Computed values

[r2SCAN+SOC] LaRh2P2 (P4/nmm), r2SCAN-relaxed structure: average Fermi velocity = 3.93 ×10⁵ m/s
[HSE06] Rh2Ga9 (P2_1/c), r2SCAN-optimized geometry with lattice parameters b < a < c: average Fermi velocity = 6.77 ×10⁵ m/s